Simulation summary

At the HSE06 on r2SCAN geometries level, an O atom (bonded to 1 In, 1 Ga and 2 Zn; 3.68 Å from the defect) at interstitial H (charge -1; as a hydroxyl; nearest metals Zn at 2.5 Å, Ga at 2.7 Å, In at 2.9 Å, Ga at 3.3 Å and Ga at 3.6 Å) in low-density a-InGaZnO4 (ρ = 5.24 g/cm³) (remark: such values missed their lab check; a learned potential made the glass; metals trap two of the electrons, and in HSE06 such forms are almost never as stable as charge +1; includes a lasting rearrangement of the glass) shows a quadrupole coupling C_Q of ¹⁷O of 3.25 MHz.